When monoclinic Zr₈Ir₅RhNi₂ (Cm) is calculated with DFT (PBEsol), the average of the 11 shortest interatomic distances from the Ni site is 2.839 Å.